When the SnCa$_2$O$_4$ (001) surface (Pbca, no. 61) is calculated with r2SCAN meta-GGA, the surface energy is 0.97 J/m². We ran r2SCAN meta-GGA on the Al$_6$Zn$_8$Cu$_3$Y$_2$ (10$\bar{1}$1) surface (R$\bar{3}$m, no. 166) and found that its surface energy is 1.22 J/m². We ran r2SCAN meta-GGA on the (121) surface of CdGaAlSiAs4 (I-4) and found that its surface energy is 0.70 J/m². We ran r2SCAN+rVV10 on the ordered Cs$_{0.75}$K$_{0.25}$Se (013) surface (Immm, no. 71) and found that its surface energy is 0.31 J/m². We ran r2SCAN meta-GGA on the (0001) surface of Lu5Ir3 (P63/mcm) and found that its surface energy is 1.14 J/m². When the SnTl$_2$TeS$_2$ (061) surface (Cmcm, no. 63) is calculated with r2SCAN+rVV10, the surface energy is 0.27 J/m². When the TlGeTe$_2$ (201) surface (Pbam, no. 55) is calculated with r2SCAN+rVV10 (remark: perhaps lowered by a distortion), the surface energy is 0.29 J/m². When the orthorhombic CrB (111) surface (spin-paired calculation) is calculated with DFT (PBEsol), the surface energy is 3.15 J/m².